Formula	System	Theory	Remark	Bottleneck energy of the easiest permeation path through the glass, relative to the permeant in vacuum [eV]	Migration energy Em (deepest site to the peak of the lowest-barrier path across the glass) [eV]
normal-density amorphous SiO2 generated by bond switching	one Ne atom, at one cell's bottleneck, in a ring of 7 Si and 7 O atoms, centred 2.39 Å from the nearest atom of the undisturbed glass, closest contact Ne to O 2.49 Å	r2SCAN on r2SCAN+rVV10 geometries	the same calculation in r2SCAN+rVV10 missed its lab check on average over such films; the glass is a bond-switching model; the top is approximate, as no saddle converged	0.21	0.27
organosilicate glass (SiCOH) with two methyl groups to three Si (modelled as Si27C18O45H54)	one Ne atom, at one cell's bottleneck, centred 1.88 Å from the nearest atom of the undisturbed glass, closest contact Ne to H 2.09 Å	r2SCAN on r2SCAN+rVV10 geometries	not checked against measurements; the glass is a bond-switching model	0.28	0.34